Simulation summary

| Formula | Symmetry | Case | Method | Result |
|---|---|---|---|---|
| SrCo(AsO4)(OH) | P212121 | (001) surface, ending in CoH over 3 O, from the bulk band edges | r2SCAN+U | electron affinity 2.3 eV |
| ScCrS3 | R-3 | (0001) surface, ending in Cr over 3 S | r2SCAN | moment within spheres of topmost atoms (Cr) 2.67 μB |